Computed values

## Ti<sub>3</sub>CN<sub>2</sub> (space group Immm)
r2SCAN results
ρ(300 K) for 8 nm × 8 nm wire (r2SCAN, SOC-corrected where applicable): 18.9 micro-ohm cm
r2SCAN Drude scattering time τ of electrons at 300 K, including any SOC correction: 8.1 fs
phonon-limited resistivity at 77 K from the Ziman formula (r2SCAN, including any spin-orbit correction): 0.80 micro-ohm cm
plasma frequency ω<sub>p</sub> (r²SCAN, with any spin-orbit correction): 6.28 eV
relative increase in electron-phonon resistivity with temperature at 300 K in r²SCAN (spin-orbit correction included, if any): 0.479 % per K
ratio of worst-direction to best-direction resistivity in r2SCAN, after any SOC correction: 1.39

## Nb<sub>4</sub>NiGe (space group P4/mcc)
r2SCAN results
ρ(300 K) for 8 nm × 8 nm wire (r2SCAN, SOC-corrected where applicable): 82.9 micro-ohm cm
r2SCAN Drude scattering time τ of electrons at 300 K, including any SOC correction: 6.3 fs
phonon-limited resistivity at 77 K from the Ziman formula (r2SCAN, including any spin-orbit correction): 17.64 micro-ohm cm
plasma frequency ω<sub>p</sub> (r²SCAN, with any spin-orbit correction): 2.55 eV
relative increase in electron-phonon resistivity with temperature at 300 K in r²SCAN (spin-orbit correction included, if any): 0.365 % per K
ratio of worst-direction to best-direction resistivity in r2SCAN, after any SOC correction: 2.37